First-principles data

Ti2NbCN2 [I4/mmm, #139] by PET-OMat-S (machine-learned potential) -> lowest zone-center optical phonon frequency (negative if imaginary) 158.0 cm⁻¹